## HCOOH* → HCOO* + H* on Rh(100)
harmonic transition-state theory on optB88-vdW//rev-vdW-DF2 results
remark: the same calculation in rev-vdW-DF2 missed its lab check on barriers
log10 of the forward rate constant in s⁻¹ (200 °C): 10.5
log10 of the forward rate constant in s⁻¹ (300 °C): 10.9
log10 of the forward rate constant in s⁻¹ (400 °C): 11.2
log10 of the backward rate constant in s⁻¹ (300 °C, per site at unit coverages): 4.5
log10 of the reaction probability per collision from the gas (300 °C): 0.0

## reaction Mo((CH3)3CN)2Cl2* → Mo(CH3C(CH2)(CH3)N)((CH3)3CN)Cl2* + H* on Mo(110) precovered with 5.7 CH3 per nm², periodic surface cell of 1.75 square nanometres
harmonic transition-state theory on rev-vdW-DF2 results
remark: this method missed its lab check on clean surfaces' barriers; a ligand has nearly left the adsorbed molecule; may be too fast, as any rise to the separated fragments isn't counted
log10 of the forward rate constant in s⁻¹ (200 °C): 4.9
log10 of the forward rate constant in s⁻¹ (300 °C): 6.3
log10 of the forward rate constant in s⁻¹ (400 °C): 7.3

## reaction Ru(acac)2(CO)2* + O* → Ru(acac)(CO)2* + CH3C(O)2CHC(CH3)O* on Ru(0001) precovered with 5.0 O per nm², 1.59 nm² cell, acac: acetylacetonate
harmonic transition-state theory on r2SCAN+rVV10//rev-vdW-DF2 results
remark: the same calculation in rev-vdW-DF2 missed its lab check on clean surfaces' barriers; a lower path, on which other bonds change too, may exist; only an estimate, as no saddle converged; may be too fast, as any rise to the separated fragments isn't counted
log10 of the forward rate constant in s⁻¹ (200 °C, per site at unit coverages): -2.4
log10 of the forward rate constant in s⁻¹ (300 °C, per site at unit coverages): 0.4
log10 of the forward rate constant in s⁻¹ (400 °C, per site at unit coverages): 2.4

## Langmuir–Hinshelwood step Ir(CH2CHCH2)3* + O* → Ir(CH2CHCH2)2* + CH2CH(CH2)O* on the (111) surface of Ir precovered with 5.0 O per nm², periodic surface cell of 1.61 square nanometres
harmonic transition-state theory on optB88-vdW//rev-vdW-DF2 results
remark: the same calculation in rev-vdW-DF2 missed its lab check on clean surfaces' barriers; a lower path may have been missed; only an estimate, as no saddle converged; may be too fast, as any rise to the separated fragments isn't counted
log10 of the forward rate constant in s⁻¹ (200 °C, per site at unit coverages): 2.4
log10 of the forward rate constant in s⁻¹ (300 °C, per site at unit coverages): 4.1
log10 of the forward rate constant in s⁻¹ (400 °C, per site at unit coverages): 5.3

## reaction tmeda* → CH3N(CH3)CH2CHN(CH3)CH3* + H* on Al-terminated NiAl(100), tmeda: tetramethylethylenediamine
harmonic transition-state theory on r2SCAN+rVV10//rev-vdW-DF2 results
remark: the same calculation in rev-vdW-DF2 missed its lab check on barriers
log10 of the forward rate constant in s⁻¹ (200 °C): 1.3
log10 of the forward rate constant in s⁻¹ (300 °C): 3.4
log10 of the forward rate constant in s⁻¹ (400 °C): 4.8
log10 of the backward rate constant in s⁻¹ (300 °C, per site at unit coverages): -4.2
log10 of the reaction probability per collision from the gas (300 °C): -0.4

## elementary step Ta(CH3)3Cl2* → Ta(CH3)3Cl* + Cl* on Al3Ta(110) (Al termination) with C2H5 pre-adsorbed at 5.0 per nm², periodic surface cell of 1.4 square nanometres
harmonic transition-state theory on r2SCAN+rVV10//rev-vdW-DF2 results
remark: the same calculation in rev-vdW-DF2 missed its lab check on clean surfaces' barriers; the barrier may be too high, as the path starts above the reactants' lowest state; the layer rearranges into a higher form than its reference, and a lower one may exist; may be too fast, as any rise to the separated fragments isn't counted
log10 of the forward rate constant in s⁻¹ (200 °C): 2.6
log10 of the forward rate constant in s⁻¹ (300 °C): 4.6
log10 of the forward rate constant in s⁻¹ (400 °C): 5.9
log10 of the reaction probability per collision from the gas (300 °C, if the layer doesn't block it): -8.9

## elementary step AlCl3* → AlCl2* + Cl* on RuAl(100) (Al termination) with CO pre-adsorbed at 11.2 per nm², periodic surface cell of 1.07 square nanometres
harmonic transition-state theory on rev-vdW-DF2 results
remark: this method missed its lab check on clean surfaces' barriers; it may split as it lands; the saddle has no imaginary mode on a rigid slab; the layer rearranges into a higher form than its reference, and a lower one may exist; may be too fast, as any rise to the separated fragments isn't counted
log10 of the forward rate constant in s⁻¹ (200 °C): -6.2
log10 of the forward rate constant in s⁻¹ (300 °C): -3.4
log10 of the forward rate constant in s⁻¹ (400 °C): -1.4

## surface reaction CH3CH_ads → CH3_ads + CH_ads at the Co/Si-terminated (110) surface of CoSi2
harmonic transition-state theory on RPBE//rev-vdW-DF2 results
log10 of the forward rate constant in s⁻¹ (200 °C): -7.6
log10 of the forward rate constant in s⁻¹ (300 °C): -4.0
log10 of the forward rate constant in s⁻¹ (400 °C): -1.4
log10 of the backward rate constant in s⁻¹ (300 °C, per site at unit coverages): -2.4

## surface reaction RhCl3(ads) → RhCl2(ads) + Cl(ads) on Al/Rh-terminated RhAl(110) initially covered with CH3CH(CH2)CH3 at 3.0 per nm², periodic surface cell of 1.01 square nanometres
harmonic transition-state theory on rev-vdW-DF2 results
remark: this method missed its lab check on clean surfaces' barriers; the layer rearranges into a higher form than its reference, and a lower one may exist; an adsorbed state may be short-lived; it may split as it lands; may be too fast, as any rise to the separated fragments isn't counted
log10 of the forward rate constant in s⁻¹ (200 °C): 10.8
log10 of the forward rate constant in s⁻¹ (300 °C): 11.2
log10 of the forward rate constant in s⁻¹ (400 °C): 11.4